B2 MgSc, (110) face, MgSc termination above MgSc / r²SCAN / mean tensile surface stress (τ11 + τ22)/2 0.4 N/m
C20H4F10O6 (P21/c, monoclinic), small electron polaron / r²SCAN+rVV10 / self-trapping energy 0.97 eV / Ec − Et 2.93 eV / lattice deformation energy 1.96 eV / activation energy for hopping 0.81 eV
TiZrPb2O6 (P4mm, tetragonal), fluorine substitutional on oxygen, site 1b at 0.5 0.5 0.85, in the growth that favours it most / r²SCAN with HSE06 band edges (remark: further charges may be stable) / formation energy at the VBM for charge state +1 -1.95 eV / formation energy at the VBM for charge state 0 0.82 eV
Al9Fe3Si (P63/mmc, hexagonal), (10-11) face, Fe2Si termination above 2 Al and, on the other side, 2 Al termination above Al / r²SCAN / γ_avg 1.50 J/m² / average of the principal surface stresses (mean of both faces, tension positive) 1.7 N/m
ordered Hg0.25Cd0.75Te (I-42m, tetragonal) / r²SCAN+rVV10 / E_f -0.42 eV/atom
Ni11Zn2O13 (Immm, orthorhombic), (011) face, half a layer of Zn termination above O, Ni, O, Ni, O, Ni, O and Ni, from the bulk band edges / r²SCAN+U / IP 5.30 eV
Ca5B3O9F (Cm, monoclinic), V_Ca migration, ion charge: 2, path: the easiest that leads in all three directions / r²SCAN on a learned potential's paths / migration barrier Em for 3D percolation 1.29 eV
Zr6O (P-31m, trigonal), (10-10) face, 2 Zr termination above Zr2O / r²SCAN / work function φ 3.04 eV
Sr3Cu2O5 (Immm), (110) surface, ending in Sr3Cu2O3 over 2 O, from the bulk band edges / r²SCAN / IP 3.38 eV
ordered Sn0.25Ge0.75Te (Pmn21, orthorhombic), (010) face, 2 Ge termination above SnTe4 / r²SCAN+rVV10 / mean tensile surface stress (τ11 + τ22)/2 0.1 N/m
AlCoY3S7 (P63, hexagonal), (10-10) face, half a layer of Co termination above S, S, S, Y, Y, S, AlS, Y, S, S, S, S, Y, AlS, S, Y, Y, S, S, S and 2 Co, from the bulk band edges / r²SCAN / IP 5.82 eV
ordered In0.75Ga0.25N (Cm, monoclinic), oxygen substitutional on nitrogen, site 2a at 0.43 0 0.1 / HSE06 (remark: further charges may be stable) / (+/0) charge transition level above the VBM 1.02 eV / (+/0) charge transition level below the CBM 0.00 eV
Al2Cu2TeSe3 (C2, monoclinic), (110) face, Se termination above Al, from the bulk band edges / HSE06 / IP 5.78 eV
α-MnSO4, (011) face, 2 O termination above 2 O and S, from the bulk band edges / r²SCAN+U / electron affinity χ 2.60 eV
MgN3O9 (Cc, monoclinic), (001) face, O termination above O and O and, on the other side, Mg termination above 3 O / r²SCAN / γ_avg 0.040 J/m² / average of the principal surface stresses (mean of both faces, tension positive) 0.1 N/m
diamond cubic Si (Fd-3m), Sb on Si's site next to Zn on Si's site / HSE06 (remark: at or just beyond a band edge in HSE06) / (+/0) charge transition level above the VBM -0.03 eV / (+/0) charge transition level below the CBM 1.17 eV
ZnAs2 (P43212), interstitial H / HSE06 / (+/-) charge transition level above the VBM 1.21 eV / (+/-) charge transition level below the CBM 0.52 eV
Na14Mg2Te9 (P-3) / r²SCAN+rVV10 / E_f -1.09 eV/atom
Cu2MnAlSe4 (I-4), (110) surface, ending in CuMnSe2 over CuAlSe2 and, on the other side, ending in CuAlSe2 over CuMnSe2 / r²SCAN / γ_avg 0.49 J/m² / average of the principal surface stresses (mean of both faces, tension positive) 0.2 N/m
ZnSiAsP (Cc, monoclinic), silicon monovacancy, in the growth that favours it most / r²SCAN with HSE06 band edges (remark: further charges may be stable) / formation energy with the Fermi level at midgap 2.31 eV
C, interstitial platinum diffusion, diamond-cubic, neutral charge state / RPA+ on HSE06's orbitals (remark: HSE06's own value at that k-point differs by 0.41 eV from that with the cell's usual sampling, so the defect's levels disperse or its state differs) / barrier to long-range migration in 3D 4.68 eV
BaSb2Se4 (P21/c, monoclinic), potassium substitutional on barium, site 4e at 0.16 0.19 0.11, in the growth that favours it most / r²SCAN+rVV10 with HSE06 band edges (remark: further charges may be stable) / formation energy at the VBM for charge state -1 0.42 eV
Al4Ba3O9 (P-1, triclinic), magnesium substitutional on aluminum, site 2i at 0.41 0.18 0.81 / r²SCAN with HSE06 band edges (remark: further charges may be stable) / (0/-) charge transition level above the VBM 1.42 eV / (0/-) charge transition level below the CBM 4.00 eV
Mg2SiO4 (P-3m1), Li on Mg's site, site 3f at 0.5 0 0.5, in the growth that favours it most / r²SCAN with HSE06 band edges (remark: further charges may be stable) / formation energy at the VBM for charge state 0 1.50 eV / formation energy at the VBM for charge state -1 3.38 eV
mikasaite (Fe2S3O12), (10-14) face, O termination above Fe2O3, from the bulk band edges / HSE06 / IP 9.03 eV
ZnBrCl (Pmm2, orthorhombic) / r²SCAN+rVV10 / basal spacing of the crystal 5.55 angstrom / min. interlayer contact length 3.80 angstrom
PdLaSbO6 (P312, trigonal), palladium-on-lanthanum antisite defect / HSE06 (remark: further charges may be stable) / (3+/+) charge transition level above the VBM 0.27 eV / (3+/+) charge transition level below the CBM 3.28 eV / (+/0) charge transition level above the VBM 0.65 eV / (+/0) charge transition level below the CBM 2.90 eV / (0/-) charge transition level above the VBM 0.82 eV / (0/-) charge transition level below the CBM 2.73 eV
CdCu2GeSe3S (Cm, monoclinic), (010) face, CuSe termination above CuSe, from the bulk band edges / HSE06 / IP 6.15 eV
Pd4La2P3 (I-4m2, tetragonal), (114) face, Pd termination above P / r²SCAN / E_surf 1.12 J/m²
InZnAsTe (R3m, rhombohedral), oxygen substitutional on arsenic / HSE06 / (+/0) charge transition level above the VBM 0.97 eV / (+/0) charge transition level below the CBM 0.04 eV
VTiO4 (C2/m, monoclinic), (001) face, O termination above VO, from the bulk band edges / r²SCAN+U / IP 7.03 eV
Ta2As (Pnnm), (010) surface, ending in Ta over TaAs / r²SCAN / mean tensile surface stress (τ11 + τ22)/2 2.6 N/m